{"formula": "K2Sn2BiAs", "sg": "Pmc21", "xc": "r2SCAN with spin-orbit coupling", "r2SCAN Rashba coefficient αR at the CBM [eV Å]": 2.20, "proportion of conduction band edge spin polarization along one axis, r2SCAN meta-GGA [%]": 83, "overall single-axis fraction of the CBM spin texture (r2SCAN) [%]": 81, "ΔE_valley (VBM, r2SCAN) [meV]": 0.000}
{"formula": "Sr2Cd3O5", "sg": "R3m", "xc": "r2SCAN with spin-orbit coupling", "r2SCAN Rashba coefficient αR at the CBM [eV Å]": 0.02, "ΔE_valley (VBM, r2SCAN) [meV]": 0.000}
{"formula": "Ba2PtH2S", "sg": "P-6m2, hexagonal", "xc": "r2SCAN with spin-orbit coupling", "r2SCAN Rashba coefficient αR at the CBM [eV Å]": 0.23, "proportion of conduction band edge spin polarization along one axis, r2SCAN meta-GGA [%]": 64, "overall single-axis fraction of the CBM spin texture (r2SCAN) [%]": 36, "ΔE_valley (VBM, r2SCAN) [meV]": 0.000}
{"formula": "PbInSeI", "sg": "P63mc, hexagonal", "xc": "r2SCAN with spin-orbit coupling", "r2SCAN Rashba coefficient αR at the CBM [eV Å]": 0.56, "proportion of conduction band edge spin polarization along one axis, r2SCAN meta-GGA [%]": 74, "overall single-axis fraction of the CBM spin texture (r2SCAN) [%]": 50, "ΔE_valley (VBM, r2SCAN) [meV]": 0.000}
{"formula": "KNaPb2O3", "sg": "C2, monoclinic", "xc": "r2SCAN with spin-orbit coupling", "r2SCAN Rashba coefficient αR at the CBM [eV Å]": 1.48, "proportion of conduction band edge spin polarization along one axis, r2SCAN meta-GGA [%]": 41, "overall single-axis fraction of the CBM spin texture (r2SCAN) [%]": 41, "ΔE_valley (VBM, r2SCAN) [meV]": 0.000}
{"formula": "AgNO3·H2O", "sg": "C2, monoclinic", "xc": "r2SCAN with spin-orbit coupling", "r2SCAN Rashba coefficient αR at the CBM [eV Å]": 0.00, "ΔE_valley (VBM, r2SCAN) [meV]": 0.000}
{"formula": "PbInSeBr", "sg": "R3m, rhombohedral", "xc": "r2SCAN with spin-orbit coupling", "r2SCAN Rashba coefficient αR at the CBM [eV Å]": 1.60, "proportion of conduction band edge spin polarization along one axis, r2SCAN meta-GGA [%]": 50, "overall single-axis fraction of the CBM spin texture (r2SCAN) [%]": 50, "ΔE_valley (VBM, r2SCAN) [meV]": 0.000}
{"formula": "Sr3SnS4", "sg": "R3m, rhombohedral", "xc": "r2SCAN with spin-orbit coupling", "r2SCAN Rashba coefficient αR at the CBM [eV Å]": 1.44, "proportion of conduction band edge spin polarization along one axis, r2SCAN meta-GGA [%]": 50, "overall single-axis fraction of the CBM spin texture (r2SCAN) [%]": 50, "ΔE_valley (VBM, r2SCAN) [meV]": 0.000}
{"formula": "AlIBr2", "sg": "Cm, monoclinic", "xc": "r2SCAN with spin-orbit coupling", "r2SCAN Rashba coefficient αR at the CBM [eV Å]": 0.16, "proportion of conduction band edge spin polarization along one axis, r2SCAN meta-GGA [%]": 64, "overall single-axis fraction of the CBM spin texture (r2SCAN) [%]": 64, "ΔE_valley (VBM, r2SCAN) [meV]": 0.000}